Ag2CdSiSe3Te in Cm (biaxially strained by +3% in the (100) plane, cell otherwise fixed) was studied in PBEsol, where its lowest zone-center optical phonon frequency (negative if imaginary) equals 31.16 1/cm.
Within PBEsol, Mg2PbZnSe4 in I-42m is found to have a static εr of 10.
CoPdNi4 in F-43m was studied in PBEsol, where its volume equals 11 Å³ per atom.
Within LDA, ordered Zn0.25Mg0.75 in P-6m2 is found to have a calculated band gap of 0.0 eV.
ZrNbSiC in P63mc was studied in r2SCAN+SOC, where its density of states N(E) averaged over approximately EF ± 0.2 eV equals 0.510 states/eV per atom.
Within AM05, Ni3Cu2Pt intermetallic in C2/m is found to have a magnetic moment of 0.3 μB per atom.
the cesium rubidium tin oxide CsRbSn2O3 in R-3m (external pressure of 1.5 GPa) was studied in PBEsol, where its volume equals 23 Å³ per atom.
Within r2SCAN, AcSBr in P4/nmm (-1.2% uniaxial strain along [001]) is found to have an E_strained − E_unstrained of 1.132 meV per atom and an axial stress under uniaxial loading (tensile positive) of -0.944 GPa.
Within r2SCAN+D3(BJ), Bi2OSe2 in C2/m is found to have a lowest zone-center optical phonon frequency (negative if imaginary) of 38.23 1/cm.
Within GAM, TaRu5Si4 in P4/mmm is found to have a B0 of 290 GPa.
Ga3SiCN3 in Pm was studied in r2SCAN, where its a equals 5.148 Å, its unit-cell edge length b equals 3.149 Å, its unit cell dimension c equals 5.464 Å, its density equals 5.462 g/cm³, its average nearest-neighbor distance ⟨dNN⟩ equals 1.872 Å and its lattice angle β of the conventional cell equals 90.34 deg.
Within HSEsol, Ta3As in Pm-3n (on the lattice of V3As) is found to have a lowest zone-center optical phonon frequency (negative if imaginary) of 167.2 1/cm.